Simulation summary

Within r2SCAN, cubic Ge (Fd-3m, cubic) (in shear on (001) along [100], other stresses relaxed) is found to have a distance between the Ge-Ge neighbours that the load stretches most (at 17.5% shear strain) of 2.543 Å, a distance between the Ge-Ge neighbours that the load stretches most (at 21% shear strain) of 2.557 Å, a distance between the Ge-Ge neighbours that the load stretches most (at 23.6% shear strain) of 2.564 Å, a distance between the Ge-Ge neighbours that the load stretches most (at 24.5% shear strain) of 2.565 Å, a distance between the Ge-Ge neighbours that the load stretches most (at 26.2% shear strain) of 2.567 Å and a distance between the Ge-Ge neighbours that the load stretches most (at 28% shear strain) of 2.567 Å.